Simulation summary

Q: What does HSE06 on r²SCAN geometries give for an O atom (bonded to 1 In, 1 Ga and 2 Zn at 1.87 to 2.33 Å) in amorphous In-Ga-Zn oxide (In:Ga:Zn = 1:1:4) (defect-free, quenched sample 4) (remark: such values missed their lab check; a learned potential made the glass; the sign means little, as η is near 1)?
A: The C_Q(¹⁷O) is 2.94 MHz.

Task: estimate the LAK on r²SCAN geometries result for an O atom (bonded to 1 In, 1 Ga and 1 Zn; to 2 In, 1 Ga and 1 Zn without the defect; 3.38 Å from the defect) at an O vacancy holding one H (charge -1; as H on metal; the missing O was bonded to 3 In and 1 Ga; nearest metals Zn at 1.4 Å, In at 1.8 Å, In at 2.3 Å, Ga at 3.0 Å and Ga at 3.5 Å) in low-density a-InGaZnO₄ (ρ = 5.53 g/cm³) (remark: such values missed their lab check; a learned potential made the glass; metals trap two of the electrons, and in HSE06 such forms are almost never as stable as charge +1; includes a lasting rearrangement of the glass; the sign means little, as η is near 1).
Answer: C_Q(¹⁷O) 3.28 MHz

Task: estimate the r²SCAN result for an O atom (of a hydroxyl; neighbours In at 2.24 Å (which has 6 O), In at 2.27 Å (6 O), In at 2.33 Å (6 O); H at 1.007 Å; 1.01 Å from the defect) at interstitial H (charge +1; as a hydroxyl; nearest metals Zn at 2.2 Å, In at 2.5 Å, In at 2.5 Å, Zn at 2.7 Å and In at 2.8 Å) in a-In-Zn-O (cation ratio In:Zn = 5:1) (remark: such values missed their lab check; a learned potential made the glass; the sign means little, as η is near 1).
Answer: C_Q(¹⁷O) 4.33 MHz and electric field gradient asymmetry parameter 0.93

Q: What does LAK on r²SCAN geometries give for an O atom (bonded to 2 In, 1 Ga and 1 Zn at 1.86 to 2.32 Å) in amorphous indium gallium zinc oxide with an atomic ratio of In:Ga:Zn = 2:2:1 (sample 3, generated by quenching, no defect introduced) (remark: such values missed their lab check; a learned potential made the glass)?
A: The C_Q(¹⁷O) is -1.50 MHz.

Task: estimate the LAK on r²SCAN geometries result for an O atom (bonded to 1 Ga and 3 Zn; 2.84 Å from the defect) at an O vacancy (charge +2; the missing O was bonded to 2 In and 1 Zn; nearest metals In at 2.3 Å, In at 2.4 Å, Zn at 2.8 Å, In at 2.8 Å and In at 3.1 Å) in amorphous indium gallium zinc oxide with an atomic ratio of In:Ga:Zn = 2:1:2 (remark: such values missed their lab check; a learned potential made the glass).
Answer: C_Q(¹⁷O) -2.55 MHz

Task: estimate the HSE06 on r²SCAN geometries result for an O atom (bonded to 2 In and 2 Ga; 2.85 Å from the defect) at interstitial H (charge -1; as H on metal; nearest metals In at 1.8 Å, In at 2.1 Å, Ga at 2.9 Å, In at 3.0 Å and Ga at 3.4 Å) in amorphous In-Ga-Zn oxide (In:Ga:Zn = 2:3:1) (remark: such values missed their lab check; a learned potential made the glass; usually not the lowest form at this charge).
Answer: C_Q(¹⁷O) 3.60 MHz

Q: What does r²SCAN give for an O atom (bonded to 4 In; 3.58 Å from the defect) at an O vacancy holding one H (charge +1; as H on metal; the missing O was bonded to 2 In and 2 Zn; nearest metals Zn at 2.0 Å, In at 2.1 Å, In at 2.4 Å, Zn at 2.6 Å and Zn at 3.1 Å) in amorphous In-Ga-Zn oxide (In:Ga:Zn = 3:1:1) (remark: such values missed their lab check; a learned potential made the glass)?
A: The C_Q(¹⁷O) is 1.85 MHz and the electric field gradient asymmetry parameter is 0.38.

Task: estimate the HSE06 on r²SCAN geometries result for an O atom (bonded to 1 In and 2 Ga; 3.41 Å from the defect) at an O vacancy holding one H (charge -1; as H on metal; the missing O was bonded to 2 Ga and 1 Zn; nearest metals In at 1.8 Å, Zn at 2.1 Å, Ga at 2.7 Å, In at 3.0 Å and Ga at 3.1 Å) in amorphous indium gallium zinc oxide with an atomic ratio of In:Ga:Zn = 1:1:2 (remark: such values missed their lab check; a learned potential made the glass; it may ionize in a larger cell; metals trap two of the electrons, and in HSE06 such forms are almost never as stable as charge +1).
Answer: C_Q(¹⁷O) -3.52 MHz

Q: What does HSE06 on r²SCAN geometries give for an O atom (of a hydroxyl; neighbours In at 2.20 Å (which has 6 O), In at 2.27 Å (6 O), In at 2.37 Å (5 O); H at 0.977 Å; 0.98 Å from the defect) at interstitial H (charge +1; as a hydroxyl; nearest metals In at 2.5 Å, In at 2.7 Å, In at 2.7 Å, In at 2.9 Å and In at 3.2 Å) in a-In-Ga-O (cation ratio In:Ga = 3:1) (remark: such values missed their lab check; a learned potential made the glass)?
A: The C_Q(¹⁷O) is -5.71 MHz and the electric field gradient asymmetry parameter is 0.59.

Task: estimate the LAK on r²SCAN geometries result for an O atom (bonded to 1 In and 2 Ga; 2.70 Å from the defect) at interstitial H (charge -1; as H on metal; nearest metals In at 1.8 Å, Ga at 2.7 Å, Ga at 2.7 Å, Zn at 2.8 Å and Zn at 2.9 Å) in amorphous indium gallium zinc oxide with an atomic ratio of In:Ga:Zn = 1:3:2 (remark: such values missed their lab check; a learned potential made the glass; usually not the lowest form at this charge).
Answer: C_Q(¹⁷O) 5.38 MHz

Task: estimate the r²SCAN with semicore states result for an O atom (bonded to 3 In at 2.05 to 2.08 Å) in amorphous indium gallium zinc oxide with an atomic ratio of In:Ga:Zn = 4:1:1 (sample 1, generated by quenching, no defect introduced) (remark: such values missed their lab check; a learned potential made the glass).
Answer: C_Q(¹⁷O) 6.50 MHz

Task: estimate the HSE06 on r²SCAN geometries result for an O atom (bonded to 3 Ga at 1.87 to 2.07 Å) in amorphous-phase Ga₂O₃ (sample 4, generated by quenching, no defect introduced) (remark: such values missed their lab check; a learned potential made the glass).
Answer: C_Q(¹⁷O) 5.97 MHz

Q: What does LAK on r²SCAN geometries give for an O atom (bonded to 2 In and 2 Zn; 3.55 Å from the defect) at an O vacancy (charge 0; the missing O was bonded to 4 In; nearest metals In at 1.9 Å, In at 2.1 Å, In at 2.2 Å, In at 2.4 Å and Zn at 3.5 Å) in a-In-Zn-O (cation ratio In:Zn = 1:1) (remark: such values missed their lab check; a learned potential made the glass; it may ionize in a larger cell)?
A: The C_Q(¹⁷O) is -3.82 MHz.

Task: estimate the r²SCAN result for an O atom (bonded to 4 Zn; 3.04 Å from the defect) at interstitial H (charge -1; as H on metal; nearest metals Zn at 1.7 Å, Zn at 1.9 Å, In at 2.5 Å, Zn at 2.6 Å and Zn at 2.7 Å) in amorphous In-Zn oxide (In:Zn = 1:5) (remark: such values missed their lab check; a learned potential made the glass; usually not the lowest form at this charge; the sign means little, as η is near 1).
Answer: C_Q(¹⁷O) 2.21 MHz and electric field gradient asymmetry parameter 0.97

Q: What does LAK on r²SCAN geometries give for an O atom (neighbours Zn at 1.89 Å (which has 3 O), Zn at 1.99 Å (4 O), Zn at 2.09 Å (4 O), In at 2.17 Å (5 O); 2.84 Å from the defect) at an O vacancy holding one H (charge +1; as H on metal; the missing O was bonded to 1 In, 1 Ga and 1 Zn; nearest metals Ga at 1.8 Å, In at 2.1 Å, Zn at 2.4 Å, In at 3.2 Å and Zn at 3.3 Å) in amorphous indium gallium zinc oxide with an atomic ratio of In:Ga:Zn = 4:2:3 (remark: such values missed their lab check; a learned potential made the glass)?
A: The C_Q(¹⁷O) is -1.62 MHz and the electric field gradient asymmetry parameter is 0.71.

Q: What does LAK on r²SCAN geometries give for an O atom (bonded to 2 Ga and 2 Zn; to 1 Ga and 2 Zn without the defect; 3.56 Å from the defect) at interstitial H (charge +1; as a hydroxyl; nearest metals Zn at 2.4 Å, Zn at 2.5 Å, Zn at 2.6 Å, Zn at 2.8 Å and Zn at 2.9 Å) in amorphous indium gallium zinc oxide with an atomic ratio of In:Ga:Zn = 1:3:6 (remark: such values missed their lab check; a learned potential made the glass; includes a lasting rearrangement of the glass)?
A: The C_Q(¹⁷O) is -3.00 MHz.

Task: estimate the HSE06 on r²SCAN geometries result for an O atom (bonded to 1 In and 2 Ga; 3.40 Å from the defect) at interstitial H (charge -1; as a hydroxyl; nearest metals Zn at 2.5 Å, Zn at 2.6 Å, In at 2.6 Å, In at 2.8 Å and Ga at 2.8 Å) in amorphous In-Ga-Zn oxide (In:Ga:Zn = 2:1:1) (remark: such values missed their lab check; a learned potential made the glass; metals trap two of the electrons, and in HSE06 such forms are almost never as stable as charge +1; includes a lasting rearrangement of the glass).
Answer: C_Q(¹⁷O) 5.98 MHz

Task: estimate the HSE06 on r²SCAN geometries result for an O atom (bonded to 3 In and 1 Zn; 3.64 Å from the defect) at interstitial H (charge -1; as a hydroxyl; nearest metals In at 2.6 Å, Ga at 2.7 Å, In at 2.7 Å, In at 3.1 Å and Zn at 3.2 Å) in amorphous In-Ga-Zn oxide (In:Ga:Zn = 10:1:1) (remark: such values missed their lab check; a learned potential made the glass; metals trap two of the electrons, and in HSE06 such forms are almost never as stable as charge +1; includes a lasting rearrangement of the glass; the sign means little, as η is near 1).
Answer: C_Q(¹⁷O) 2.15 MHz

Q: What does r²SCAN give for an O atom (bonded to 3 In and 1 Ga at 1.92 to 2.32 Å) in amorphous In-Ga-Zn oxide (In:Ga:Zn = 3:2:1) (defect-free, quenched sample 1) (remark: such values missed their lab check; a learned potential made the glass)?
A: The C_Q(¹⁷O) is -1.73 MHz and the electric field gradient asymmetry parameter is 0.81.

Q: What does HSE06 on r²SCAN geometries give for an O atom (bonded to 1 In, 1 Ga and 2 Zn; 3.85 Å from the defect) at interstitial H (charge +1; as a hydroxyl; nearest metals Zn at 2.5 Å, Zn at 2.5 Å, Zn at 2.5 Å, Ga at 3.2 Å and Ga at 3.2 Å) in amorphous In-Ga-Zn oxide (In:Ga:Zn = 1:2:1) (remark: such values missed their lab check; a learned potential made the glass)?
A: The C_Q(¹⁷O) is 2.77 MHz.

Task: estimate the HSE06 on r²SCAN geometries result for an O atom (bonded to 4 Zn at 1.93 to 2.39 Å) in a-In-Zn-O (cation ratio In:Zn = 1:3) (sample 2, generated by quenching, no defect introduced) (remark: such values missed their lab check; a learned potential made the glass).
Answer: C_Q(¹⁷O) -1.34 MHz

Task: estimate the HSE06 on r²SCAN geometries result for an O atom (bonded to 3 In; 3.95 Å from the defect) at an O vacancy holding two H (charge 0; as two H on metals; the missing O was bonded to 4 In; nearest metals In at 1.9 Å, In at 2.2 Å, In at 2.4 Å, In at 2.4 Å and Ga at 3.4 Å) in amorphous indium gallium zinc oxide with an atomic ratio of In:Ga:Zn = 3:1:2 (remark: such values missed their lab check; a learned potential made the glass).
Answer: C_Q(¹⁷O) 5.65 MHz